Calculations on the reaction Si-O + NH3 → Si-NH2 + H-O of one molecule with one Si-O bond in glassy SiO_x at x = 1.75 (Si40O70 structural model) (single reaction site picked for a low TS: breaking bond 1.63 Å, first shell of attacked Si 4 O, first shell of leaving O 2 Si, angle at leaving atom 137°) with r2SCAN+rVV10 (remark: this method missed its lab check on reaction energies; the glass is a bond-switching model) yield a reaction energy (from the free gas and the empty glass, negative if favourable) of 0.01 eV.
Calculations on Si–N bond scission by aqueous HF/H3PO4 in the SiN_x model cluster Si(NH2)2(OH)-NHSiH3 (microsolvated by 3 additional H2O, c(preassociated etchant) = 1 mol/L, associative path) with PBE0-D3(BJ)/SMD//B3LYP-D4 (remark: this method missed its lab check; the vibrations don't confirm a saddle; probably overstates the barrier, as another protonated group would leave first; ωB97M-V's Si-N barriers are far below those from measured etch rates) yield a Gibbs energy barrier at 25 °C (largest rise from the reactants or any minimum reached first, even off the path) of 67.2 kJ/mol and a log10 of the Eyring rate per bond in s⁻¹ (25 °C, 1 mol/L of preassociated etchant) of 1.0.